Simulation summary

Ta₅Sb₄ (001) surface (I4/m), slab thickness = 3.5 Å by HSE06 => work function 4.16 eV
BaAl₂Ge₂ (101) surface (I4/mmm), slab thickness = 8.1 Å by r2SCAN => density of states within about 0.2 eV of the Fermi level 0.336 states/eV per atom
Rh₃BSn (I4/mcm) by r2SCAN => density of states within about 0.4 eV of the Fermi level 0.454 states/eV per atom
MgZrIn6 (P4/mmm), Ag substituting for Mg, 1 in 4 by vdW-DF3-opt1 => density of states within about 0.4 eV of the Fermi level 0.497 states/eV per atom
Ti₃AlO (Cmcm) by PBEsol => lowest optical phonon at the zone centre (negative if imaginary) 140.0 cm⁻¹
wurtzite-derived Mg2SbN3 (Cmc21), (110) surface, 5.1 Å film by HSE06 => theoretical smallest direct gap 1.932 eV
PbSnS₂ (010) surface (C2/m), slab thickness = 12.3 Å by HSE06 (remark: doubtful: it includes the strain energy of another functional's geometry) => surface energy 0.11 J/m2
Zn₂GeSiAs₄ (I4̄) by WC => energy of formation -0.10 eV/atom
Ta₇NbN₆ (C2/m) by r2SCAN => energy of formation -1.07 eV/atom
TaMnNi₁₄ (P4/mmm) by r2SCAN-L => density of states within about 0.4 eV of the Fermi level 1.194 states/eV per atom, spin polarisation near the Fermi level -40.28 %, largest spin moment on one atom 3.320 μB
MgBiO3 (R-3), (11-20) surface, 8.4 Å film by LDA => electron affinity 5.17 eV
Fe₅CoPd₄ (Pmmm) by r2SCAN => energy of formation -0.09 eV/atom
Hf2ZrC2N (P3m1), B substituting for C (next to 6 Hf), 25% B by MGGAC => density of states within about 0.4 eV of the Fermi level 0.216 states/eV per atom
chalcopyrite ZnSnN2 (I-42d), (110) surface, 5.0 Å film by r2SCAN+SOC => electron affinity 4.72 eV
NaCuF₃ (sodium copper trifluoride) (Pnma), (001) face, slab thickness = 10.7 Å by HSE06 (remark: doubtful: the cells may differ in a second way, such as a distortion that only some of them made, so their differences needn't come from the stated change) => theoretical band gap 3.99 eV
MgSc₂Ru₄Al (P4/mmm), neutral Mg vacancy (VMg), 32-atom host supercell, chemical potentials taken from the elemental phases by HSE06 (remark: doubtful: it includes the strain energy of another functional's geometry) => defect formation energy 3.81 eV
SrCu₂O₃ (Cmmm), F at the O position (FO) (3-fold site), doped with 8.33% fluorine by SG4 => density of states within about 0.4 eV of the Fermi level 0.309 states/eV per atom
ilmenite-type lithium niobate, In at the Nb position (InNb), substitution level 1/8 by N12 (remark: doubtful: it includes the strain energy of another functional's geometry) => substitution energy 9.05 eV
Ag₃PSe₄ (Pmn2₁), Fe at the Ag position (FeAg) (site 2 of 2), substitution level 1/12 by RS-DDH => theoretical gap between filled and empty levels 0.562 eV, net spin moment of the cell 3 μB, largest spin moment on one atom 3.036 μB
NbMo₃N₄ (P3m1) by r2SCAN => energy of formation -0.68 eV/atom
Cd₃SSe₂ (010) surface (Cc), slab thickness = 12.7 Å by HSE06 => mean distance to the nearest neighbour 2.549 Å, distance between the film's outermost nuclei 11.11 Å, shortest distance between two atoms 2.469 Å
YWN3 (Pm), C substituting for N (site 2 of 3), 1 in 21 by PBEsol => substitution energy 3.98 eV
Ti₇Ni₆ (101̄1) surface (R3̄m), slab thickness = 4.1 Å by HSE06 => density of states within about 0.2 eV of the Fermi level 0.741 states/eV per atom
chalcopyrite AgAlS2 (I-42d), Ti substituting for Al, 1 in 8 by HLE17 => theoretical gap between filled and empty levels 0.875 eV
NbCo₂ (Fd3̄m), Ru at the Nb position (RuNb), substitution level 1/8 by HSE06 (remark: doubtful: it includes the strain energy of another functional's geometry) => substitution energy -10.63 eV
ScGe (scandium monogermanide) (Pnma), (001) face, slab thickness = 10.8 Å by PET-MAD-S 1.6 (machine-learned potential) => surface energy 1.65 J/m2
YZrBi (I4/mmm) by r2SCAN => density of states within about 0.2 eV of the Fermi level 0.974 states/eV per atom
Ba₄Mg₃Ag (110) surface (P4/mmm), slab thickness = 14.8 Å by HSE06 => work function 2.50 eV
MnGaAl (Amm2) by AM05 => density of states within about 0.4 eV of the Fermi level 0.576 states/eV per atom, spin polarisation near the Fermi level 0.70 %, largest spin moment on one atom 1.370 μB
ZnO (zinc oxide) (Pnma), (100) face, slab thickness = 14.2 Å by r2SCAN-L (remark: doubtful: it includes the strain energy of another functional's geometry) => surface energy 0.80 J/m2
cubic perovskite BaNbO₃, Ge at the Nb position (GeNb), doped with 7.14% germanium by r2SCAN => density of states within about 0.4 eV of the Fermi level 0.245 states/eV per atom
Ta₂Rh₂In (I4/mmm) by r2SCAN => density of states within about 0.2 eV of the Fermi level 0.675 states/eV per atom